loss of one H atom from adsorbed SiH$_{4}$ to the Mo(110) surface, leaving SiH$_{3}$* and H*, at an oxygen precoverage of 8.0 atoms per nm², in-plane cell area 1.12 nm² by rev-vdW-DF2 (remark: the layer rearranges into a higher form than its reference, and a lower one may exist) => Si-H distance in the transition state (breaking bond) 1.92 Å, magnitude of the transition state's imaginary frequency (rigid slab) 254 cm-1, net Bader charge on the adsorbate in the transition state -0.61 e, zero-point correction to the forward barrier -0.03 eV
COOH adsorbed on Al/Ni-terminated NiAl(110) by r2SCAN+rVV10//rev-vdW-DF2 (remark: the same calculation in rev-vdW-DF2 missed its lab check) => formation energy (against H2O(g), CH4(g) and H2(g)) 1.45 eV
Mg-doped wurtzite ZnO with Mg on 16.7% of cation sites, Zn$_{40}$Mg$_{8}$O$_{48}$ SQS (one configuration), (0001) film strained biaxially by +2%, homogeneous +P to -P or reverse switching through the layered hexagonal structure by HSE06 on r2SCAN+rVV10 geometries (remark: not checked against measurements) => switching barrier 163.9 meV per formula unit
amorphous In-Ga-Zn-O (In:Ga:Zn = 4:2:3), O atom (bonded to 1 In and 2 Zn; 3.58 Å from the defect) at an O vacancy (charge 0; the missing O was bonded to 3 In and 1 Zn; nearest metals In at 1.9 Å, In at 2.2 Å, Zn at 2.3 Å, In at 2.3 Å and Zn at 3.2 Å) by r2SCAN (remark: such values missed their lab check; a learned potential made the glass; it may ionize in a larger cell) => quadrupole coupling C_Q of ¹⁷O 4.06 MHz, field-gradient asymmetry η 0.83
W(001)/orthorhombic Hf$_{0.5}$Zr$_{0.5}$O$_{2}$/W(001) stack with 6.0 extra O atoms per nm², model's 26 W atoms bonded to 13 W in the electrode in a stack by PBEsol on r2SCAN geometries (remark: atoms' shifts narrowly missed their lab check; one small model of the interface; the stack has a lower, rebuilt form) => mean initial-state W 4f binding-energy shift (relative to the mean line inside the electrode) -0.15 eV, lowest initial-state W 4f binding-energy shift (relative to the mean line inside the electrode) -0.23 eV, highest initial-state W 4f binding-energy shift (relative to the mean line inside the electrode) -0.06 eV
gaseous SiCl3(StBu), name: (tert-butanethiolato)trichlorosilane by ωB97M-V//ωB97X-D3(BJ) => change in the cation's energy on relaxing from the neutral's geometry -0.39 eV
clean W(110) surface, reaction MoF6 → MoF5* + F* at a full inhibitor layer of acetic acid (bound by AcOH → C2H3O2* + ½ H2; 7.4 per nm²), supercell area 1.48 nm², p$_{gas}$ = 10 Pa by transition-state theory on optB88-vdW//r2SCAN+rVV10 (remark: not checked against measurements; a higher saddle may lie on the way; each molecule is taken to wait as the bound ion; the adsorbed precursor is ionized, so this holds only at about one per cell; the inhibitors move aside, over an unknown barrier; with estimated vibrations) => log10 of the net rate per site in s⁻¹, ignoring competing reactions (250 °C) -25.5, log10 of the net rate per site in s⁻¹, ignoring competing reactions (400 °C) -17.4, log10 of the net rate per site in s⁻¹, ignoring competing reactions (550 °C) -13.9
the 180° domain wall on (010) in polar orthorhombic (Pca21) ZrO2, with the tetragonal pattern kept and the polar layers in register, strained across the polar axis by 0% along a and -3% along b by r2SCAN+rVV10 (remark: not checked against measurements) => calculated band gap (of a single domain, on the supercell's k-mesh) 4.33 eV, calculated band gap (with the walls, on the supercell's k-mesh) 4.25 eV, valence band edge relative to a single domain's 0.12 eV, conduction band edge relative to a single domain's 0.04 eV
bare bixbyite-type Y$_{2}$O$_{3}$(111), reaction Y* + Al(CH3)3(g) → [1 Al in Y's place]* + Y(CH3)3(g) at a top Y atom (originally bonded to 5 O), surface area of 1.94 nm² per cell by HSE06-D3(BJ)//r2SCAN+rVV10 (remark: not checked against measurements) => reaction energy of the conversion 3.67 eV
PhSH adsorbed on TiN(111), with a full layer of O in the places of the next N, coverage 1.08 per nm², intact by r2SCAN+rVV10 (remark: an idealized termination) => net Bader charge on the adsorbate 0.10 e, work function change on adsorption -0.26 eV
In-Ga-O in the amorphous phase (In:Ga at. ratio 2:1), O atom (bonded to 2 In and 1 Ga at 1.80 to 2.19 Å), pristine, quenched model 1 by LAK on r2SCAN geometries (remark: such values missed their lab check; a learned potential made the glass) => quadrupole coupling C_Q of ¹⁷O 4.63 MHz
second transition state in the aqueous cleavage of the Si-N bond of Si(NH2)3-NH2 (a cluster model of silicon nitride) by water (helped by NH4⁺), 3 further explicit waters, etchant at 1 mol/L, associative path; at this point: Si-N breaks by B3LYP-D4/C-PCM => Si-N distance (bond to the leaving group) 2.859 Å, magnitude of the imaginary frequency 82 cm-1